DFT (PBEsol) predicts that Ir4Ag2Rh (Cmcm) has a computed E$_g$ of 0.0 eV.

DFT (PBEsol) gives a (110) film of TiV2 (about 9 Å thick, with Zr for the outermost Ti) a computed E$_g$ of 0.0 eV.

HSE12s predicts that a nanosheet of trigonal Nb$_3$SBr$_7$ (P3m1) (2 layers) has a computed E$_g$ of 0.7 eV.

r2SCAN+rVV10 predicts that a nanosheet of trigonal HfSeTe (P$\bar{3}$m1) (1 layer) has a computed E$_g$ of 0.2 eV.